{"compound": "tetragonal BaMg2Au2", "space_group": "I4/mmm", "method": "DFT (r2SCAN)", "Drude plasma frequency [eV]": 4.7, "v_F,rms [×10⁶ m/s]": 0.72, "ħω_ln [meV]": 9.0, "root-mean-square phonon energy ħω_2 weighted by electron–phonon coupling [meV]": 14, "product λ⟨ω²⟩ of electron-phonon coupling strength and mean-square phonon energy [meV²]": 57, "phonon energy at which the cumulative electron-phonon coupling λ(ω) reaches half its total [meV]": 8.0}
{"compound": "rhombohedral Cu3NbTeSe3", "space_group": "R3m", "system": "absolute temperature 300 K", "method": "DFT (r2SCAN)", "lattice thermal conductivity along the a axis [W m⁻¹ K⁻¹]": 4.6, "lattice contribution to the b-axis thermal conductivity [W m⁻¹ K⁻¹]": 4.6, "lattice thermal conductivity κ_l in the c direction [W m⁻¹ K⁻¹]": 5.0}
{"compound": "Wadsley–Roth Nb12WO33", "method": "DFT (r2SCAN)", "remark": "signs depend on the cell's orientation", "piezoelectric strain coefficient d14 [pC/N]": -0.8, "piezoelectric strain coefficient d16 [pC/N]": -1.4, "piezoelectric strain coefficient d21 [pC/N]": 3.1, "piezoelectric strain coefficient d22 [pC/N]": -7.5, "piezoelectric strain coefficient d23 [pC/N]": 2.6, "piezoelectric strain coefficient d25 [pC/N]": -2.0}
{"compound": "tetragonal Cu2CdO4", "space_group": "I4_1/amd", "system": "conduction electrons", "method": "r2SCAN with spin–orbit coupling", "remark": "The undoped crystal's own electrons and holes change the coefficient by 10 μV/K or more up to 10¹⁸ per cm³ at 600 K and up to 10¹⁹ at 900 K, and the second set's often at heavier doping and lower temperature too. Those values hang on the gap, and on giving electrons and holes the same relaxation time. r2SCAN usually makes a gap too narrow. HSE06 gives these bands a gap of 2.40 eV", "S at carrier concentration 1e+18 cm⁻³ and T = 900 K [μV/K]": -297, "S at carrier concentration 1e+19 cm⁻³ and T = 900 K [μV/K]": -403, "S at carrier concentration 1e+20 cm⁻³ and T = 900 K [μV/K]": -401, "S at carrier concentration 1e+21 cm⁻³ and T = 900 K [μV/K]": -214}
{"compound": "tetragonal CuAuAl2Te4", "space_group": "I-4", "system": "free holes", "method": "r2SCAN with spin–orbit coupling", "S at carrier concentration 1e+18 cm⁻³ and T = 600 K [μV/K]": 572, "S at carrier concentration 1e+19 cm⁻³ and T = 600 K [μV/K]": 376, "S at carrier concentration 1e+20 cm⁻³ and T = 600 K [μV/K]": 196, "S at carrier concentration 1e+21 cm⁻³ and T = 600 K [μV/K]": 81}
{"compound": "rhombohedral PbBi2Po2S2", "space_group": "R-3m", "method": "r2SCAN+rVV10", "rms atomic displacement of lead per Cartesian direction at 0 K [Å]": 0.039, "rms atomic displacement of bismuth per Cartesian direction at 0 K [Å]": 0.038, "rms atomic displacement of polonium per Cartesian direction at 0 K [Å]": 0.037, "rms atomic displacement of sulfur per Cartesian direction at 0 K [Å]": 0.060}
{"compound": "Ba3Al2Sn2", "space_group": "Immm", "method": "DFT (r2SCAN)", "Drude plasma frequency [eV]": 2.0, "v_F,rms [×10⁶ m/s]": 0.39, "density of states at the Fermi level for both spins [per eV per atom]": 0.35, "dimensionless electron–phonon coupling (EPC) strength λ": 0.30, "transport e-ph coupling strength (λ_tr)": 0.32, "phonon energy ħω where cumulative λ_tr(ω) reaches λ_tr/2 [meV]": 12}
{"compound": "rhombohedral Y3O3Se", "space_group": "R-3", "system": "absolute temperature 600 K", "method": "DFT (r2SCAN)", "lattice thermal conductivity along the a axis [W m⁻¹ K⁻¹]": 5.2, "lattice contribution to the b-axis thermal conductivity [W m⁻¹ K⁻¹]": 5.2, "lattice thermal conductivity κ_l in the c direction [W m⁻¹ K⁻¹]": 3.9}
{"compound": "hexagonal tungsten bronze-type aluminium fluoride", "system": "free holes", "method": "HSE06 with spin–orbit coupling", "S at carrier concentration 1e+18 cm⁻³ and T = 300 K [μV/K]": 728, "S at carrier concentration 1e+19 cm⁻³ and T = 300 K [μV/K]": 530, "S at carrier concentration 1e+20 cm⁻³ and T = 300 K [μV/K]": 336, "S at carrier concentration 1e+21 cm⁻³ and T = 300 K [μV/K]": 162}
{"compound": "triclinic Cu4In3AlSe8", "space_group": "P1", "method": "r2SCAN with spin–orbit coupling", "remark": "The undoped crystal's own electrons and holes change the coefficient by 10 μV/K or more up to 10¹⁹ per cm³ at 600 K and up to 10²⁰ at 900 K, and the second set's often at heavier doping and lower temperature too. Those values, of which some even have their sign reversed, hang on the gap, and on giving electrons and holes the same relaxation time. r2SCAN usually makes a gap too narrow. HSE06 gives these bands a gap of 1.01 eV", "n_i(300 K) [cm⁻³]": 1.1e+16, "n_i(600 K) [cm⁻³]": 7.4e+17, "n_i(900 K) [cm⁻³]": 4.2e+18}
{"compound": "tetragonal aluminum thiophosphate (AlPS4)", "space_group": "P-42c", "method": "r2SCAN+rVV10", "mean on-site force constant Φ_ii of Al [N/m]": 218, "mean on-site force constant Φ_ii of P [N/m]": 381, "mean on-site force constant Φ_ii of S [N/m]": 174}
{"compound": "KGdW2O8", "space_group": "C2/c", "method": "DFT (r2SCAN)", "rms atomic displacement of potassium per Cartesian direction at 0 K [Å]": 0.062, "rms atomic displacement of gadolinium per Cartesian direction at 0 K [Å]": 0.031, "rms atomic displacement of tungsten per Cartesian direction at 0 K [Å]": 0.028, "rms atomic displacement of oxygen per Cartesian direction at 0 K [Å]": 0.057}
{"compound": "Zr3Al4C6", "space_group": "R-3m", "method": "DFT (r2SCAN)", "plasma energy ħω_p along a [eV]": 3.1, "Drude plasma energy ħω_p in the c direction [eV]": 0.85}
{"compound": "orthorhombic Zn2SiO5", "space_group": "Imm2", "method": "DFT (r2SCAN)", "remark": "without LO-TO splitting", "ω_max(Γ) [cm^-1]": 1077}
{"compound": "orthorhombic BaSb2Xe5F22", "space_group": "Fmmm", "system": "free holes", "method": "r2SCAN with spin–orbit coupling", "remark": "The holes are so heavy that they may hop rather than move in bands, which the calculation assumes", "S at carrier concentration 1e+18 cm⁻³ and T = 900 K [μV/K]": 709, "S at carrier concentration 1e+19 cm⁻³ and T = 900 K [μV/K]": 511, "S at carrier concentration 1e+20 cm⁻³ and T = 900 K [μV/K]": 311, "S at carrier concentration 1e+21 cm⁻³ and T = 900 K [μV/K]": 94}
{"compound": "half-Heusler TiIrAs", "space_group": "F-43m", "system": "holes", "method": "r2SCAN with spin–orbit coupling", "remark": "The undoped crystal's own electrons and holes change the coefficient by 10 μV/K or more up to 10¹⁸ per cm³ at 900 K, and the second set's often at heavier doping and lower temperature too. Those values hang on the gap, and on giving electrons and holes the same relaxation time. r2SCAN usually makes a gap too narrow. HSE06 gives these bands a gap of 1.42 eV", "S at carrier concentration 1e+18 cm⁻³ and T = 300 K [μV/K]": 525, "S at carrier concentration 1e+19 cm⁻³ and T = 300 K [μV/K]": 329, "S at carrier concentration 1e+20 cm⁻³ and T = 300 K [μV/K]": 152, "S at carrier concentration 1e+21 cm⁻³ and T = 300 K [μV/K]": 55}
{"compound": "tetragonal ZrCuGeAs", "space_group": "P4/nmm", "method": "DFT (r2SCAN)", "ħω_max [meV]": 30}
{"compound": "monoclinic monocalcium aluminate (CaAl2O4)", "space_group": "P2_1", "method": "DFT (r2SCAN)", "maximum e_33 over all directions [C/m2]": 0.95, "largest longitudinal piezoelectric charge coefficient [pC/N]": 7.1, "largest shear component of the piezoelectric strain tensor [pC/N]": 6.7, "absolute hydrostatic piezoelectric constant d_h [pC/N]": 5.7, "maximum longitudinal g coefficient [mV m/N]": 73.8, "max. thickness-mode k² [%]": 6.2}
{"compound": "Ba2Ga2SiO7", "space_group": "P21", "method": "DFT (r2SCAN)", "highest linear electro-optical (Pockels) coefficient [pm/V]": 0.55, "maximum n³r [pm/V]": 2.99, "maximum electro-optic figure of merit n³r/ε (ε along the field) [pm/V]": 0.33}
{"compound": "monoclinic K2Mn3Cl8", "space_group": "C2/m", "system": "absolute temperature 300 K", "method": "r2SCAN+U+rVV10", "median free path of the heat carriers [nm]": 18, "v_median of heat-carrying phonons [km/s]": 2.0, "median phonon scattering time for heat-carrying modes [ps]": 7.6}
{"compound": "triclinic SrCaCo(PO4)2", "space_group": "P-1", "system": "absolute temperature 600 K", "method": "r2SCAN+U", "lattice thermal conductivity along the a axis [W m⁻¹ K⁻¹]": 1.2, "lattice contribution to the b-axis thermal conductivity [W m⁻¹ K⁻¹]": 1.4, "lattice thermal conductivity κ_l in the c direction [W m⁻¹ K⁻¹]": 1.2}
{"compound": "MgInAlF6", "space_group": "P312", "method": "DFT (r2SCAN)", "main Raman peak position [cm^-1]": 534, "percentage contribution of the strongest mode to the total integrated Raman intensity": 46, "scattering efficiency of the most intense Raman band [×10⁻⁹ per cm per sr]": 16, "combined scattering efficiency of all Raman-active modes [×10⁻⁹ per cm per sr]": 34, "Tr(ε_∞)/3": 2.33}
{"compound": "anatase TiO2", "space_group": "I41/amd", "system": "electrons", "method": "r2SCAN with spin–orbit coupling", "S at carrier concentration 1e+18 cm⁻³ and T = 600 K [μV/K]": -577, "S at carrier concentration 1e+19 cm⁻³ and T = 600 K [μV/K]": -380, "S at carrier concentration 1e+20 cm⁻³ and T = 600 K [μV/K]": -192, "S at carrier concentration 1e+21 cm⁻³ and T = 600 K [μV/K]": -61}
{"compound": "rhombohedral TiTaC2", "space_group": "R-3m", "method": "DFT (r2SCAN)", "dimensionless electron–phonon coupling (EPC) strength λ": 0.53, "percentage of the electron-phonon coupling constant λ from the three lowest branches [%]": 38, "superconducting critical temperature T_c [K]": 3.1, "T_c^aniso [K]": 3.4, "superconducting transition temperature from the McMillan formula [K]": 3.8, "Allen–Dynes T_c [K]": 3.9}